Calculated properties

r2SCAN gives Ga-site Re in monoclinic gallium sesquioxide (ground-state configuration in each charge state) (remark: the supercell may bias an open shell's anisotropy; not checked against measurements) a lowest principal value of the elastic dipole (positive if it expands the crystal) (charge +3, Fermi level at the valence band top) of 2.1 eV, a middle principal value of the elastic dipole (positive if it expands the crystal) (charge +3, Fermi level at the valence band top) of 9.1 eV and a highest principal value of the elastic dipole (positive if it expands the crystal) (charge +3, Fermi level at the valence band top) of 9.6 eV. r2SCAN gives Ru on a lattice site in cubic diamond (carbon) (ground-state configuration in each charge state) a lowest principal value of the elastic dipole (positive if it expands the crystal) (charge -1, Fermi level at the valence band top) of 34.5 eV, a middle principal value of the elastic dipole (positive if it expands the crystal) (charge -1, Fermi level at the valence band top) of 34.5 eV and a highest principal value of the elastic dipole (positive if it expands the crystal) (charge -1, Fermi level at the valence band top) of 41.4 eV. HSE06 gives a defect pair of a N-site vacancy and Al-site Ga in wurtzite aluminium nitride [#186] (ground-state configuration in each charge state) (remark: not checked against measurements) a lowest principal value of the elastic dipole (positive if it expands the crystal) (charge 0) of -2.0 eV, a middle principal value of the elastic dipole (positive if it expands the crystal) (charge 0) of -0.3 eV and a highest principal value of the elastic dipole (positive if it expands the crystal) (charge 0) of 5.9 eV. r2SCAN gives interstitial H in rhombohedral LaAlO3 [R-3c] (in its lowest form at each charge) (remark: rough, as the host's stress is far from linear; not checked against measurements) a lowest principal value of the elastic dipole (positive if it expands the crystal) (charge -1, Fermi level at the valence band top) of -2.5 eV, a middle principal value of the elastic dipole (positive if it expands the crystal) (charge -1, Fermi level at the valence band top) of 12.0 eV and a highest principal value of the elastic dipole (positive if it expands the crystal) (charge -1, Fermi level at the valence band top) of 13.4 eV. HSE06 gives Ge on Zr's site in monoclinic ZrO2 [P21/c] (in its lowest form at each charge) (remark: the supercell may bias an open shell's anisotropy; not checked against measurements) a lowest principal value of the elastic dipole (positive if it expands the crystal) (charge +1, Fermi level at the valence band top) of -13.4 eV, a middle principal value of the elastic dipole (positive if it expands the crystal) (charge +1, Fermi level at the valence band top) of -4.0 eV and a highest principal value of the elastic dipole (positive if it expands the crystal) (charge +1, Fermi level at the valence band top) of 1.7 eV. PBEsol predicts that Si-site Al in C54 titanium disilicide [#70] (remark: not checked against measurements) has a lowest principal value of the elastic dipole (positive if it expands the crystal) of 2.2 eV, a middle principal value of the elastic dipole (positive if it expands the crystal) of 3.4 eV and a highest principal value of the elastic dipole (positive if it expands the crystal) of 5.0 eV. r2SCAN gives interstitial O in zinc-blende GaAs [F-43m] (in its lowest form at each charge) a lowest principal value of the elastic dipole (positive if it expands the crystal) (charge 0) of 2.4 eV, a middle principal value of the elastic dipole (positive if it expands the crystal) (charge 0) of 2.6 eV and a highest principal value of the elastic dipole (positive if it expands the crystal) (charge 0) of 12.9 eV. r2SCAN gives a defect pair of a F interstitial and Si-site B in low quartz (silicon(IV) oxide) (ground-state configuration in each charge state) (remark: the supercell may bias an open shell's anisotropy; not checked against measurements) a lowest principal value of the elastic dipole (positive if it expands the crystal) (charge -1, Fermi level at the valence band top) of -1.8 eV, a middle principal value of the elastic dipole (positive if it expands the crystal) (charge -1, Fermi level at the valence band top) of 2.0 eV and a highest principal value of the elastic dipole (positive if it expands the crystal) (charge -1, Fermi level at the valence band top) of 4.2 eV. DD-r2SCAN predicts that Al-site W in α-aluminum(III) oxide (ground-state configuration in each charge state) (remark: the supercell may bias an open shell's anisotropy; not checked against measurements) has a lowest principal value of the elastic dipole (positive if it expands the crystal) (charge +1, Fermi level at the valence band top) of 11.7 eV, a middle principal value of the elastic dipole (positive if it expands the crystal) (charge +1, Fermi level at the valence band top) of 13.2 eV and a highest principal value of the elastic dipole (positive if it expands the crystal) (charge +1, Fermi level at the valence band top) of 20.1 eV. HSE06 gives a defect pair of a H interstitial and N-site As in α-gallium mononitride (ground-state configuration in each charge state) (remark: not checked against measurements) a lowest principal value of the elastic dipole (positive if it expands the crystal) (charge -1, Fermi level at the valence band top) of 24.2 eV, a middle principal value of the elastic dipole (positive if it expands the crystal) (charge -1, Fermi level at the valence band top) of 24.4 eV and a highest principal value of the elastic dipole (positive if it expands the crystal) (charge -1, Fermi level at the valence band top) of 30.3 eV. r2SCAN predicts that an Ar interstitial in ferroelectric orthorhombic hafnium(IV) oxide (at the lowest point of the migration energy curve) (remark: not checked against measurements) has a lowest principal value of the elastic dipole (positive if it expands the crystal) (charge 0) of 17.7 eV, a middle principal value of the elastic dipole (positive if it expands the crystal) (charge 0) of 24.6 eV and a highest principal value of the elastic dipole (positive if it expands the crystal) (charge 0) of 35.1 eV. r2SCAN gives Cu-site W in θ-copper dialuminide (remark: not checked against measurements) a lowest principal value of the elastic dipole (positive if it expands the crystal) of 6.9 eV, a middle principal value of the elastic dipole (positive if it expands the crystal) of 7.6 eV and a highest principal value of the elastic dipole (positive if it expands the crystal) of 7.6 eV. PBEsol gives a defect pair of a Si-site vacancy and Si-site Se in 4H-carborundum [#186] (at the lowest point of the migration energy curve) (remark: a rival form or path lies close; the supercell may bias an open shell's anisotropy; not checked against measurements) a lowest principal value of the elastic dipole (positive if it expands the crystal) (charge +1, Fermi level at the valence band top) of -23.5 eV, a middle principal value of the elastic dipole (positive if it expands the crystal) (charge +1, Fermi level at the valence band top) of -4.6 eV and a highest principal value of the elastic dipole (positive if it expands the crystal) (charge +1, Fermi level at the valence band top) of 3.9 eV. DD-r2SCAN predicts that a H interstitial in bixbyite diindium trioxide (ground-state configuration in each charge state) (remark: not checked against measurements) has a lowest principal value of the elastic dipole (positive if it expands the crystal) (charge +1, Fermi level at the valence band top) of 3.0 eV, a middle principal value of the elastic dipole (positive if it expands the crystal) (charge +1, Fermi level at the valence band top) of 3.7 eV and a highest principal value of the elastic dipole (positive if it expands the crystal) (charge +1, Fermi level at the valence band top) of 5.4 eV. DD-r2SCAN predicts that Tc on a lattice site in diamond cubic elemental silicon [#227] (ground-state configuration in each charge state) has a lowest principal value of the elastic dipole (positive if it expands the crystal) (charge 0) of 0.3 eV, a middle principal value of the elastic dipole (positive if it expands the crystal) (charge 0) of 0.3 eV and a highest principal value of the elastic dipole (positive if it expands the crystal) (charge 0) of 1.6 eV. HSE06 gives an Ag interstitial in ordered Hf0.5Zr0.5O2 [#7] (chemically ordered alloy, most stable configuration on the diffusion path) (remark: a rival form or path lies close; not checked against measurements) a lowest principal value of the elastic dipole (positive if it expands the crystal) (charge +1, Fermi level at the valence band top) of 19.8 eV, a middle principal value of the elastic dipole (positive if it expands the crystal) (charge +1, Fermi level at the valence band top) of 22.3 eV and a highest principal value of the elastic dipole (positive if it expands the crystal) (charge +1, Fermi level at the valence band top) of 28.9 eV.